NiO (nickel monoxide) [#166], neutral H interstitial defect, supercell of 28 atoms / PBE (remark: doubtful: the moment doesn't fit the electron count, so bands are partly filled on this k-mesh) / net spin magnetisation per cell 0.558 Bohr magnetons / largest single-site spin moment (m_max) 1.333 Bohr magnetons
Ga5As4Sb [#8], neutral Ga monovacancy (site 3 of 5), supercell of 30 atoms / PBEsol (remark: doubtful: the moment doesn't fit the electron count, so bands are partly filled on this k-mesh) / net spin magnetisation per cell 0.556 Bohr magnetons / largest single-site spin moment (m_max) 0.051 Bohr magnetons
Cu2ZnSnS4 (copper zinc tin sulfide) [#82], neutral Zn monovacancy, supercell of 32 atoms / r2SCAN (remark: doubtful: the moment doesn't fit the electron count, so bands are partly filled on this k-mesh) / net spin magnetisation per cell 0.601 Bohr magnetons / largest single-site spin moment (m_max) 0.053 Bohr magnetons
InAl2N3 [Cm], neutral In vacancy (site 1 of 2), 36-atom cell / PBE+D3 / net spin magnetisation per cell 3 Bohr magnetons / largest single-site spin moment (m_max) 0.324 Bohr magnetons
EuCoPdAl9 [#187], neutral Pd self-interstitial, supercell of 24 atoms / PBEsol / net spin magnetisation per cell 14.13 Bohr magnetons / largest single-site spin moment (m_max) 6.598 Bohr magnetons
Zn3SiGe2N6 [C2/m], neutral Zn vacancy (site 2 of 2), 36-atom cell / PBEsol (remark: doubtful) / net spin magnetisation per cell 0.010 Bohr magnetons
SnSi5C6 [P31m], neutral C vacancy (site 3 of 3), 36-atom cell / r2SCAN (remark: doubtful) / net spin magnetisation per cell 0.221 Bohr magnetons / largest single-site spin moment (m_max) 0.017 Bohr magnetons
WO3 (tungstic oxide) [#221], neutral O monovacancy, supercell of 32 atoms / PBE (remark: doubtful: the moment doesn't fit the electron count, so bands are partly filled on this k-mesh) / net spin magnetisation per cell 0.665 Bohr magnetons / largest single-site spin moment (m_max) 0.135 Bohr magnetons
TlI (thallous iodide) [#139], Cd at the Tl position, doped at 1 in 16, biaxially strained by +1% in the (001) plane / r2SCAN+rVV10 / net spin magnetisation per cell 1 Bohr magnetons / largest single-site spin moment (m_max) 0.445 Bohr magnetons
H4CoO2Cl2 [#12], Te at the Cl position, Te doping level: 25% / PBEsol (remark: doubtful: it relaxed to a cell whose proportions differ from the given one's by over 8%) / net spin magnetisation per cell 3 Bohr magnetons / largest single-site spin moment (m_max) 1.377 Bohr magnetons
NaMnO2 [P-1], Ti substituting for Mn, 1 in 8 / PBE / net spin magnetisation per cell 3 Bohr magnetons / largest single-site spin moment (m_max) 3.714 Bohr magnetons
beta-silicon nitride, neutral N monovacancy (site 2 of 2), supercell of 28 atoms / r2SCAN (remark: doubtful) / net spin magnetisation per cell 0.499 Bohr magnetons / largest single-site spin moment (m_max) 0.079 Bohr magnetons